cubic NaTl2Bi (Fm-3m, No. 225)
functional: GGA-PBEsol
density: 9.16 g/cc
density of states at the Fermi energy: 0.10 per eV per atom

NiAs-type manganese monotelluride
functional: r²SCAN+rVV10
density: 6.30 g/cc
cohesive energy: 3.54 eV/atom
observed: density 6 g/cm³ (hexagonal, 298 K), cohesive energy 585 kJ/mol (heats of formation)